r²SCAN gives a Si vacancy with added 4 H near the interface of pseudomorphic Si0.5Ge0.5 on Si(001) (Si side of interface 1, d = 3.4 Å) (remark: one site in one model; this method missed its lab check) a Si-H bond length (charge state 0) of 1.469 Å, a harmonic Si-H stretch wavenumber (charge state 0) of 2303 cm-1, an anharmonic Si-H stretch wavenumber (charge state 0) of 2231 cm-1, a harmonic Si-D stretch wavenumber (charge state 0) of 1657 cm-1 and an anharmonic Si-D stretch wavenumber (charge state 0) of 1620 cm-1.
r²SCAN predicts that the V_As–H_i center in aluminum arsenide (charge +2, C3v symmetry, local vibrational mode: the 2nd highest of 3, a bend or wag of H across its bond to Al, 2-fold degenerate) has a harmonic wavenumber of 543 cm-1 and a harmonic wavenumber (64-site cell, one k-point) of 544 cm-1.
RPBE at r²SCAN's lattice gives the Si_La–Y_La center in A-lanthanum oxide (charge +1, C1 but nearly Cs symmetry, local vibrational mode: the 3rd highest of 4, mainly a stretch of O-Si) (remark: its lab check passed, but had no case like this) a harmonic wavenumber of 783 cm-1.
rev-vdW-DF2 gives CH3CH2OH adsorbed on Ru(0001) with a precoverage of 2.9 CH2CHCH2 nm⁻² (surface cell area 1.02 nm²) (remark: this method missed its lab check on clean surfaces) an adsorption energy (negative if bound) of -0.61 eV.
rev-vdW-DF2//r²SCAN+rVV10 predicts that the reaction Ge-H* + SiH3(NiPr2) → Ge-SiH3* + HNiPr2 (ligand exchange on a hydrogen-ended surface) on H-passivated Ge(111), one H per top Ge (1.25 nm² surface cell) (remark: not checked against measurements) has an adsorption energy before reaction (negative if bound) of -0.39 eV, a reaction energy (from the separated reactants to the separated products) of -0.18 eV, a reaction energy (from the separated reactants to the adsorbed products, before desorption) of -0.32 eV and a desorption energy of the gaseous product of 0.14 eV.
PBE0-D3(BJ)//ωB97X-D3(BJ) predicts that the gas-phase ligand exchange Ir(cod)Cp + Al(CH3)3 → Ir(CH3)(cod) + Al(CH3)2Cp (cod: 1,5-cyclooctadiene) (remark: not checked against measurements) has a reaction enthalpy at 298 K of 169.1 kJ/mol.
CCSD(T)//ωB97X-D3(BJ) gives the gas-phase ion-pair formation e⁻ + SiMe3(tBu) → SiMe3⁻ + tBu⁺ + e⁻ (remark: not checked against measurements) a thermochemical threshold energy at 0 K of 9.49 eV.
HSE06 predicts that the Si_Hf–Li_i center in m-hafnium oxide (charge 0, spin 1/2, about C1 symmetry, nucleus: O with 1 Si at 1.67 Å and 2 Hf at 2.14 to 2.15 Å, 1.67 Å from the atom with the most spin) (remark: this charge is never the stable one) has a principal ¹⁷O hyperfine value (smallest in size) of -19.2 MHz, a principal ¹⁷O hyperfine value (middle in size) of -19.7 MHz, a principal ¹⁷O hyperfine value (largest in size) of -45.7 MHz and a core-polarization part of the isotropic ¹⁷O hyperfine coupling of 6.53 MHz.
PBE0-D3(BJ)/SMD//B3LYP-D4 predicts that the reaction HF + Sn(OH)3(OSnF2(OH)) → SnF3(OH) + Sn(OH)4 in aqueous solution (in pure water, 1 M undissociated molecules, continuum solvation only) (remark: checked against only a few measurements; the continuum hydrates HF too weakly) has a Gibbs energy of reaction at 25 °C of -22.0 kJ/mol.
ωB97M-V without VV10//ωB97X-D3(BJ) gives gaseous NbF4(NEtMe) (name: (ethylmethylamido)tetrafluoroniobium) (remark: not checked against measurements) a mean static electronic polarizability of 13.1 Å³.
RPBE at r²SCAN's lattice gives the Si_Zr–Ta_Zr center in monoclinic zirconia (P2_1/c) (q = +1, point group C1) a mean distance from Si to 3 O neighbours (for the defect's Si) of 1.673 Å.
r²SCAN predicts that Ta segregated at the Σ3 (112)[1-10] symmetric tilt grain boundary in fcc Ir (one solute per 0.72 nm² of boundary area) (remark: not checked against measurements) has a free-surface segregation energy from a substitutional site in bulk Ir (negative if bound) (solute at its most stable site on either fracture surface) of -0.23 eV.